## wurtzite AlN with Mg on 16.7% of the cation sites and Zr on 16.7% of the cation sites, (0001) film at +1% biaxial strain, one quasi-random Al32Mg8Zr8N48 cell, single domain
r2SCAN results
remark: the same calculation in r2SCAN+rVV10 missed its lab check
clamped-film piezoelectric coefficient d33,f along the film normal: 12.43 pm/V

## SiCl3(ads) → SiCl2(ads) + Cl(ads) on the Rh(111) surface
harmonic transition-state theory on rev-vdW-DF2 results
remark: this method missed its lab check on barriers
log10 k_fwd (s⁻¹) at 200 °C: 11.3
log10 k_fwd (s⁻¹) at 300 °C: 11.5
log10 k_fwd (s⁻¹) at 400 °C: 11.6
log10(k_rev/s⁻¹) at 300 °C, per site at unit coverages: 5.3

## gaseous MoCp2(NH2)2, name: diamidobis(cyclopentadienyl)molybdenum
PBE0-D3(BJ)//ωB97X-D3(BJ) results
remark: not checked against measurements; a ground state's spin is unsure
adiabatic electron affinity: 0.40 eV
anion vertical electron detachment energy (VEDE): 1.04 eV

## the gas-phase reaction WO2I2 → WO2I + I
a collision-limit estimate on r2SCAN-D4//PBE0-D3(BJ) results
remark: not checked against measurements
upper-limit estimate of log10(k∞ / s⁻¹) at T = 200 °C: -17.5
upper-limit estimate of log10(k∞ / s⁻¹) at T = 300 °C: -11.5
upper-limit estimate of log10(k∞ / s⁻¹) at T = 400 °C: -7.2

## clean monoclinic HfO2(-111) surface, C atom (bonded to 2 H, C and Al; C-C 1.54 Å, C-Al 2.00 Å) of intact adsorbed AlEt3, adsorbate coverage of 0.76 per nm²
r2SCAN+rVV10 results
smallest bond length d(C–H): 1.10 Å
max. C-H bond distance: 1.11 Å
height relative to the topmost heavy atom of the surface before adsorption: 1.9 Å

## Si dangling bond backed by two Si and one O near the SiO2/Si0.75Ge0.25(001) interface, with the Si0.75Ge0.25 strained to Si, 0.7 Å into the Si0.75Ge0.25 from interface 2, total charge 0, reaction: Si-H + HF → Si-F + H2
r2SCAN results
remark: one path at one site in one model; an end point may not be fully relaxed; the products have a lower arrangement; not checked against measurements
final-state energy relative to the isolated neutral passivated site and gas-phase HF: -0.25 eV

## Y-substituted AlN (layered hexagonal, no buckling allowed, 16.7 cation% Y in total, packed plane by plane into adjoining basal planes), fully relaxed Al40Y8N48 supercell
LDA results
remark: not checked against measurements
a: 3.432 Å
c: 4.231 Å

## pair of neutral H and Sn atoms in vacuum, zero of energy at infinitely separated atoms, lowest electronic state obtained
scalar-relativistic CCSD(T) results
remark: not checked against measurements
pair interaction energy at an interatomic distance of 0.05 Å: 9350.0 eV
pair interaction energy at an interatomic distance of 0.07 Å: 5837.4 eV
pair interaction energy at an interatomic distance of 0.1 Å: 3391.1 eV
pair interaction energy at an interatomic distance of 0.125 Å: 2343.2 eV
pair interaction energy at an interatomic distance of 0.15 Å: 1706.4 eV
pair interaction energy at an interatomic distance of 0.2 Å: 1014.7 eV

## a-InGaZnO4 cooled at a rate of 3 × 10¹² K/s, O atom (bonded to 2 Ga and 1 Zn; 3.04 Å from the defect) at an O vacancy holding one H (charge +1; as H on metal; the missing O was bonded to 1 Ga and 3 Zn; nearest metals Ga at 1.8 Å, Zn at 1.9 Å, Zn at 2.9 Å, Zn at 3.1 Å and Ga at 3.3 Å)
HSE06 on r2SCAN geometries results
remark: such values missed their lab check; a learned potential made the glass; includes a lasting rearrangement of the glass
¹⁷O C_Q: 5.19 MHz

## monoclinic zirconium dioxide, native zirconium interstitial (Zr_i), charge +2, atom: O with 4 Zr at 2.12 to 2.23 Å, 2.1 Å from the defect
r2SCAN ΔSCF results
remark: such values missed their lab check
oxygen 1s core-electron binding energy minus its value at the same site in the defect-free lattice: 0.75 eV
O 1s core-level shift with respect to the site-averaged pristine bulk value: 0.53 eV
O 1s initial-state CLS vs. the equivalent site in defect-free bulk: 0.87 eV
final-state term of the O 1s CLS (referenced to the equivalent site in the defect-free bulk): -0.12 eV

## molybdenum disilicide in I4/mmm, no. 139, substrate-free layer, 1.81 nm thick, parallel to the (110) plane, 8-layer slab at 300 K, current in the [1-1-1] direction, from site projections within atomic spheres
r2SCAN results
fraction of the ballistic conductance carried by layer 7 from the top (Mo/Si): 6.4 %
fraction of the ballistic conductance carried by layer 8 from the top (Mo/Si): 33.0 %

## gas-phase dissociation AlMe2(CF3) → AlMe2 + CF3
PBE0-D3(BJ)//ωB97X-D3(BJ) results
remark: not checked against measurements
ΔE_diss(0 K): 3.31 eV

## amorphous In-Ga oxide (In:Ga = 1:1), O atom (bonded to 2 In and 1 Ga at 1.84 to 2.23 Å), defect-free, quenched sample 2
HSE06 on r2SCAN geometries results
remark: such values missed their lab check; a learned potential made the glass; the sign means little, as η is near 1
¹⁷O C_Q: 4.39 MHz

## gas-phase dissociative ionization e⁻ + ScH(NHMe)2 → Sc(NHMe)2 + H⁺ + 2 e⁻
CCSD(T)//ωB97X-D3(BJ) results
remark: not checked against measurements
0 K thermochemical threshold energy: 16.79 eV

## the aqueous conversion of [MoF2(OH)4]²⁻ (octahedral, triplet) to [MoOF2(OH)2]²⁻ (trigonal bipyramidal, singlet), balanced by liquid water
ωB97M-V/SMD//B3LYP-D4 with no outer waters results
remark: not checked against measurements
Gibbs energy change under standard-state conditions at 25 °C: 30.5 kJ/mol

## LiCo6Ge6 in P6/mmm, no. 191, r2SCAN-optimized geometry
r2SCAN with spin–orbit coupling results
Sharvin conductance per unit area through the (0001) plane: 0.812 ×10¹⁵ S/m²
Sharvin conductance per unit area through the (10-10) plane: 0.243 ×10¹⁵ S/m²
Sharvin conductance per unit area through the (11-20) plane: 0.244 ×10¹⁵ S/m²
Sharvin conductance per unit area through the (10-11) plane: 0.473 ×10¹⁵ S/m²

## Ge(110), with one H on each top Ge atom, etch step (*Ge)(*GeH)2GeH + H2O(g) → (*Ge)(*GeH)2Ge(OH) + H2(g) (H2O replacing H), 1.36 nm² cell
r2SCAN+rVV10 results
remark: its k-points omit Γ, so the gap may be too wide
energy of the highest occupied state of the initial slab, referenced to vacuum: -4.97 eV
energy of the lowest unoccupied state of the initial slab, referenced to vacuum: -2.84 eV
highest occupied eigenvalue of the reacted slab, referenced to the vacuum level, with no gas-phase products present: -5.13 eV

## clean Si0.25Ge0.75(001)-2×1, band of the antisymmetric Si-H stretch of SiH2 bonded to two Si (one mode per cell) at the reacting site after the step Si2H6(g) → Si2H5* + H* (at the two atoms of one dimer (bare Si and bare Si)), 2.5 nm² cell
PBEsol results
remark: not checked against measurements; the product may have lower forms
infrared intensity per cell for polarization perpendicular to the surface: 0.2 km/mol

## Ga2O3 in C2/m, β-gallia-type structure, axes b < c < a, β = 104°, in hydrostatic tension
r2SCAN results
remark: not checked against measurements; in r2SCAN an instability sets in before the peak; the crystal gives way abruptly
ideal strength under isotropic triaxial tension (first maximum of the Cauchy stress): 18.4 GPa
mean linear engineering strain corresponding to the ideal strength: 4.8 %

## Σ3 (110)/(114)[1-10] asymmetric tilt GB in NiAl with the CsCl structure
r2SCAN results
remark: not checked against measurements
grain boundary energy: 0.827 J/m²
ΔV/A: 0.30 Å

## bare (110) face of molybdenum, reaction MoO2(acac)2 → C10H13MoO6* + H* (by C-H scission; MoO2(acac)2 = bis(acetylacetonato)dioxomolybdenum) at a full inhibitor layer of acetylacetone (enol) (bound by Hacac → C5H7O2* + ½ H2; 3.3 per nm²), less one molecule per cell,, 1.54 nm² periodic slab model
r2SCAN+rVV10 results
remark: the inhibitors move aside, over an unknown barrier
interatomic distance between the reacting carbon and hydrogen atoms at the transition state: 1.54 Å
interatomic distance between the reacting hydrogen and molybdenum atoms at the transition state: 2.05 Å
interatomic distance between the reacting carbon and molybdenum atoms at the transition state: 3.50 Å

## clean TiN (100) facet, tricarbonyl(trimethylenemethane)ruthenium adsorbed on a full inhibitor layer of 3-hexyne (bound by hexyne → C6H9* + ½ H2; 2.8 per nm²), 1.78 nm² periodic slab model
r2SCAN+rVV10 results
remark: its electronic state is in doubt
shortest adsorbate–surface O–Ti distance (O of the adsorbate, Ti of the surface): 2.50 Å
precursor Ru height above the top non-hydrogen atom of the undisturbed layer: 0.6 Å
net Bader charge of the adsorbed molecule: -0.04 e

## pristine β-Si3N4(0001), O atom (in O2; bonded to O, and to N of the surface) of reacted O3 (split into O (on Si) and O2 (on N and Si)), adsorbate coverage of 0.67 per nm²
r2SCAN on r2SCAN+rVV10 geometries results
remark: the surface is metastable, as it has a lower form; other products may be lower; less sure, as electrons probably drifted into a level that the hole pulls down
Bader charge on O in the core-hole state, including the charge of the hole: -0.16 e
extra electrons in the adsorbate's Bader volumes with the core hole relative to the ground state (overestimate of charge transfer): 0.87

## Cl⁻ + MnO2⁺ ion-pair channel of gas-phase MnO2Cl under electron impact
B2GP-PLYP-D3(BJ)//ωB97X-D3(BJ) results
remark: not checked against measurements; the double hybrid and the other functionals disagree; a ground state's spin is unsure; spin-contaminated; an electronic state is unsure
0 K thermochemical threshold energy: 11.88 eV